First-principles data

C15 TaCr2, r2SCAN structure; LAK + Boltzmann transport with a constant mean free path (remark: not checked against measurements); transverse ordinary magnetoresistance Δρ/ρ0 (three-axis mean, B × mean free path = 100 T·nm): 0.27 %; transverse ordinary magnetoresistance Δρ/ρ0 (three-axis mean, B × mean free path = 1000 T·nm): 14 %; relative resistivity change from orbital motion in a longitudinal magnetic field, averaged over three axes at Bℓ = 100 T nm: 0.12 %; relative resistivity change from orbital motion in a longitudinal magnetic field, averaged over three axes at Bℓ = 1000 T nm: 6.0 %
Sn4As3 in R-3m, r2SCAN structure; LAK + Boltzmann transport with a constant mean free path (remark: not checked against measurements; without dispersion, so weakly bound layers or chains may lie too far apart); transverse ordinary magnetoresistance Δρ/ρ0 (three-axis mean, B × mean free path = 100 T·nm): 4.5 %; transverse ordinary magnetoresistance Δρ/ρ0 (three-axis mean, B × mean free path = 1000 T·nm): 92 %; relative resistivity change from orbital motion in a longitudinal magnetic field, averaged over three axes at Bℓ = 100 T nm: 2.3 %; relative resistivity change from orbital motion in a longitudinal magnetic field, averaged over three axes at Bℓ = 1000 T nm: 47 %
Li2AgSn in Fm-3m, r2SCAN structure; LAK + Boltzmann transport with a constant mean free path (remark: not checked against measurements; the lattice has imaginary phonons at 295 K in one or more functionals); transverse ordinary magnetoresistance Δρ/ρ0 (three-axis mean, B × mean free path = 100 T·nm): 0.64 %; transverse ordinary magnetoresistance Δρ/ρ0 (three-axis mean, B × mean free path = 1000 T·nm): 28 %; relative resistivity change from orbital motion in a longitudinal magnetic field, averaged over three axes at Bℓ = 100 T nm: 0.31 %; relative resistivity change from orbital motion in a longitudinal magnetic field, averaged over three axes at Bℓ = 1000 T nm: 13 %
Pt5Se4 in P21/c, r2SCAN structure, axes b < a < c; LAK + Boltzmann transport with a constant mean free path (remark: not checked against measurements); transverse ordinary magnetoresistance Δρ/ρ0 (three-axis mean, B × mean free path = 100 T·nm): 3.8 %; transverse ordinary magnetoresistance Δρ/ρ0 (three-axis mean, B × mean free path = 1000 T·nm): 88 %; relative resistivity change from orbital motion in a longitudinal magnetic field, averaged over three axes at Bℓ = 100 T nm: 2.7 %; relative resistivity change from orbital motion in a longitudinal magnetic field, averaged over three axes at Bℓ = 1000 T nm: 49 %
Nb2CAs MAX phase in P63/mmc, r2SCAN structure; r2SCAN + SOC + Boltzmann transport with a constant mean free path (remark: not checked against measurements); transverse ordinary magnetoresistance Δρ/ρ0 (three-axis mean, B × mean free path = 100 T·nm): 1.3 %; transverse ordinary magnetoresistance Δρ/ρ0 (three-axis mean, B × mean free path = 1000 T·nm): 37 %; relative resistivity change from orbital motion in a longitudinal magnetic field, averaged over three axes at Bℓ = 100 T nm: 0.42 %; relative resistivity change from orbital motion in a longitudinal magnetic field, averaged over three axes at Bℓ = 1000 T nm: 12 %
Ca2Pd3Sb4 in I4/mmm, r2SCAN structure; r2SCAN + SOC + Boltzmann transport with a constant mean free path (remark: not checked against measurements); transverse ordinary magnetoresistance Δρ/ρ0 (three-axis mean, B × mean free path = 100 T·nm): 3.7 %; transverse ordinary magnetoresistance Δρ/ρ0 (three-axis mean, B × mean free path = 1000 T·nm): 81 %; relative resistivity change from orbital motion in a longitudinal magnetic field, averaged over three axes at Bℓ = 100 T nm: 1.2 %; relative resistivity change from orbital motion in a longitudinal magnetic field, averaged over three axes at Bℓ = 1000 T nm: 15 %
pyrite-type AuSb2, r2SCAN structure; HSE06 + Boltzmann transport with a constant mean free path (remark: not checked against measurements); transverse ordinary magnetoresistance Δρ/ρ0 (three-axis mean, B × mean free path = 100 T·nm): 1.8 %; transverse ordinary magnetoresistance Δρ/ρ0 (three-axis mean, B × mean free path = 1000 T·nm): 41 %; relative resistivity change from orbital motion in a longitudinal magnetic field, averaged over three axes at Bℓ = 100 T nm: 1.0 %; relative resistivity change from orbital motion in a longitudinal magnetic field, averaged over three axes at Bℓ = 1000 T nm: 24 %
LiCaSn in P-6m2, r2SCAN structure; HSE06 + Boltzmann transport with a constant mean free path (remark: not checked against measurements); transverse ordinary magnetoresistance Δρ/ρ0 (three-axis mean, B × mean free path = 100 T·nm): 1.3 %; transverse ordinary magnetoresistance Δρ/ρ0 (three-axis mean, B × mean free path = 1000 T·nm): 33 %; relative resistivity change from orbital motion in a longitudinal magnetic field, averaged over three axes at Bℓ = 100 T nm: 0.19 %; relative resistivity change from orbital motion in a longitudinal magnetic field, averaged over three axes at Bℓ = 1000 T nm: 1.9 %
La5RuPb3 in P63/mcm, r2SCAN structure; r2SCAN + Boltzmann transport with a constant mean free path (remark: not checked against measurements); transverse ordinary magnetoresistance Δρ/ρ0 (three-axis mean, B × mean free path = 100 T·nm): 4.3 %; transverse ordinary magnetoresistance Δρ/ρ0 (three-axis mean, B × mean free path = 1000 T·nm): 110 %; relative resistivity change from orbital motion in a longitudinal magnetic field, averaged over three axes at Bℓ = 100 T nm: 2.4 %; relative resistivity change from orbital motion in a longitudinal magnetic field, averaged over three axes at Bℓ = 1000 T nm: 39 %
Al2NiSc in Cmcm, r2SCAN structure, axes a < c < b; r2SCAN + Boltzmann transport with a constant mean free path (remark: not checked against measurements); transverse ordinary magnetoresistance Δρ/ρ0 (three-axis mean, B × mean free path = 100 T·nm): 0.75 %; transverse ordinary magnetoresistance Δρ/ρ0 (three-axis mean, B × mean free path = 1000 T·nm): 21 %; relative resistivity change from orbital motion in a longitudinal magnetic field, averaged over three axes at Bℓ = 100 T nm: 0.38 %; relative resistivity change from orbital motion in a longitudinal magnetic field, averaged over three axes at Bℓ = 1000 T nm: 10 %
RbCu4S3 in P4/mmm, r2SCAN structure; r2SCAN + Boltzmann transport with a constant mean free path (remark: not checked against measurements); transverse ordinary magnetoresistance Δρ/ρ0 (three-axis mean, B × mean free path = 100 T·nm): 0.69 %; transverse ordinary magnetoresistance Δρ/ρ0 (three-axis mean, B × mean free path = 1000 T·nm): 25 %; relative resistivity change from orbital motion in a longitudinal magnetic field, averaged over three axes at Bℓ = 100 T nm: 0.15 %; relative resistivity change from orbital motion in a longitudinal magnetic field, averaged over three axes at Bℓ = 1000 T nm: 2.4 %
Lu2Ir3Si5 in Ibam, r2SCAN structure, axes c < a < b; r2SCAN + Boltzmann transport with a constant mean free path (remark: not checked against measurements); transverse ordinary magnetoresistance Δρ/ρ0 (three-axis mean, B × mean free path = 100 T·nm): 4.0 %; transverse ordinary magnetoresistance Δρ/ρ0 (three-axis mean, B × mean free path = 1000 T·nm): 80 %; relative resistivity change from orbital motion in a longitudinal magnetic field, averaged over three axes at Bℓ = 100 T nm: 2.0 %; relative resistivity change from orbital motion in a longitudinal magnetic field, averaged over three axes at Bℓ = 1000 T nm: 27 %
Rh8Zn5B4 in Cmmm, r2SCAN structure, axes c < a < b; r2SCAN + SOC + Boltzmann transport with a constant mean free path (remark: not checked against measurements); transverse ordinary magnetoresistance Δρ/ρ0 (three-axis mean, B × mean free path = 100 T·nm): 2.6 %; transverse ordinary magnetoresistance Δρ/ρ0 (three-axis mean, B × mean free path = 1000 T·nm): 67 %; relative resistivity change from orbital motion in a longitudinal magnetic field, averaged over three axes at Bℓ = 100 T nm: 1.3 %; relative resistivity change from orbital motion in a longitudinal magnetic field, averaged over three axes at Bℓ = 1000 T nm: 26 %
Sr in Im-3m, r2SCAN structure; r2SCAN + SOC + Boltzmann transport with a constant mean free path (remark: not checked against measurements); transverse ordinary magnetoresistance Δρ/ρ0 (three-axis mean, B × mean free path = 100 T·nm): 3.9 %; transverse ordinary magnetoresistance Δρ/ρ0 (three-axis mean, B × mean free path = 1000 T·nm): 96 %; relative resistivity change from orbital motion in a longitudinal magnetic field, averaged over three axes at Bℓ = 100 T nm: 3.0 %; relative resistivity change from orbital motion in a longitudinal magnetic field, averaged over three axes at Bℓ = 1000 T nm: 72 %
SrPtIn in Pnma, r2SCAN structure, axes b < a < c; HSE06 + Boltzmann transport with a constant mean free path (remark: not checked against measurements); transverse ordinary magnetoresistance Δρ/ρ0 (three-axis mean, B × mean free path = 100 T·nm): 2.8 %; transverse ordinary magnetoresistance Δρ/ρ0 (three-axis mean, B × mean free path = 1000 T·nm): 66 %; relative resistivity change from orbital motion in a longitudinal magnetic field, averaged over three axes at Bℓ = 100 T nm: 1.5 %; relative resistivity change from orbital motion in a longitudinal magnetic field, averaged over three axes at Bℓ = 1000 T nm: 25 %
Y6Pt13Ga4 in Im-3m, r2SCAN structure; LAK + Boltzmann transport with a constant mean free path (remark: not checked against measurements); transverse ordinary magnetoresistance Δρ/ρ0 (three-axis mean, B × mean free path = 100 T·nm): 3.2 %; transverse ordinary magnetoresistance Δρ/ρ0 (three-axis mean, B × mean free path = 1000 T·nm): 64 %; relative resistivity change from orbital motion in a longitudinal magnetic field, averaged over three axes at Bℓ = 100 T nm: 1.4 %; relative resistivity change from orbital motion in a longitudinal magnetic field, averaged over three axes at Bℓ = 1000 T nm: 24 %
Ca5Ag3 in I4/mcm, r2SCAN structure; HSE06 + Boltzmann transport with a constant mean free path (remark: not checked against measurements); transverse ordinary magnetoresistance Δρ/ρ0 (three-axis mean, B × mean free path = 100 T·nm): 8.7 %; transverse ordinary magnetoresistance Δρ/ρ0 (three-axis mean, B × mean free path = 1000 T·nm): 140 %; relative resistivity change from orbital motion in a longitudinal magnetic field, averaged over three axes at Bℓ = 100 T nm: 5.5 %; relative resistivity change from orbital motion in a longitudinal magnetic field, averaged over three axes at Bℓ = 1000 T nm: 59 %
γ-MoC in P-6m2, r2SCAN structure; HSE06 + Boltzmann transport with a constant mean free path (remark: not checked against measurements); transverse ordinary magnetoresistance Δρ/ρ0 (three-axis mean, B × mean free path = 100 T·nm): 0.40 %; transverse ordinary magnetoresistance Δρ/ρ0 (three-axis mean, B × mean free path = 1000 T·nm): 28 %; relative resistivity change from orbital motion in a longitudinal magnetic field, averaged over three axes at Bℓ = 100 T nm: 0.019 %; relative resistivity change from orbital motion in a longitudinal magnetic field, averaged over three axes at Bℓ = 1000 T nm: 0.57 %
Rh5Si3 in Pbam, r2SCAN structure, axes c < a < b; HSE06 + Boltzmann transport with a constant mean free path (remark: not checked against measurements); transverse ordinary magnetoresistance Δρ/ρ0 (three-axis mean, B × mean free path = 100 T·nm): 2.8 %; transverse ordinary magnetoresistance Δρ/ρ0 (three-axis mean, B × mean free path = 1000 T·nm): 59 %; relative resistivity change from orbital motion in a longitudinal magnetic field, averaged over three axes at Bℓ = 100 T nm: 1.2 %; relative resistivity change from orbital motion in a longitudinal magnetic field, averaged over three axes at Bℓ = 1000 T nm: 24 %
Hf2S in P63/mmc, r2SCAN structure; HSE06 + Boltzmann transport with a constant mean free path (remark: not checked against measurements); transverse ordinary magnetoresistance Δρ/ρ0 (three-axis mean, B × mean free path = 100 T·nm): 0.39 %; transverse ordinary magnetoresistance Δρ/ρ0 (three-axis mean, B × mean free path = 1000 T·nm): 19 %; relative resistivity change from orbital motion in a longitudinal magnetic field, averaged over three axes at Bℓ = 100 T nm: 0.060 %; relative resistivity change from orbital motion in a longitudinal magnetic field, averaged over three axes at Bℓ = 1000 T nm: 3.2 %
BaNi2P4 in Immm, r2SCAN structure, axes a < b < c; PBEsol + Boltzmann transport with a constant mean free path (remark: not checked against measurements); transverse ordinary magnetoresistance Δρ/ρ0 (three-axis mean, B × mean free path = 100 T·nm): 1.3 %; transverse ordinary magnetoresistance Δρ/ρ0 (three-axis mean, B × mean free path = 1000 T·nm): 49 %; relative resistivity change from orbital motion in a longitudinal magnetic field, averaged over three axes at Bℓ = 100 T nm: 0.31 %; relative resistivity change from orbital motion in a longitudinal magnetic field, averaged over three axes at Bℓ = 1000 T nm: 7.5 %
BaAu in Pnma, r2SCAN structure, axes b < c < a; r2SCAN + SOC + Boltzmann transport with a constant mean free path (remark: not checked against measurements); transverse ordinary magnetoresistance Δρ/ρ0 (three-axis mean, B × mean free path = 100 T·nm): 2.6 %; transverse ordinary magnetoresistance Δρ/ρ0 (three-axis mean, B × mean free path = 1000 T·nm): 87 %; relative resistivity change from orbital motion in a longitudinal magnetic field, averaged over three axes at Bℓ = 100 T nm: 1.0 %; relative resistivity change from orbital motion in a longitudinal magnetic field, averaged over three axes at Bℓ = 1000 T nm: 20 %
LaCuPb in P63/mmc, r2SCAN structure; LAK + Boltzmann transport with a constant mean free path (remark: not checked against measurements); transverse ordinary magnetoresistance Δρ/ρ0 (three-axis mean, B × mean free path = 100 T·nm): 3.5 %; transverse ordinary magnetoresistance Δρ/ρ0 (three-axis mean, B × mean free path = 1000 T·nm): 100 %; relative resistivity change from orbital motion in a longitudinal magnetic field, averaged over three axes at Bℓ = 100 T nm: 0.67 %; relative resistivity change from orbital motion in a longitudinal magnetic field, averaged over three axes at Bℓ = 1000 T nm: 11 %
Nb3Au2 in I4/mmm, r2SCAN structure; r2SCAN + SOC + Boltzmann transport with a constant mean free path (remark: not checked against measurements); transverse ordinary magnetoresistance Δρ/ρ0 (three-axis mean, B × mean free path = 100 T·nm): 1.8 %; transverse ordinary magnetoresistance Δρ/ρ0 (three-axis mean, B × mean free path = 1000 T·nm): 45 %; relative resistivity change from orbital motion in a longitudinal magnetic field, averaged over three axes at Bℓ = 100 T nm: 0.93 %; relative resistivity change from orbital motion in a longitudinal magnetic field, averaged over three axes at Bℓ = 1000 T nm: 24 %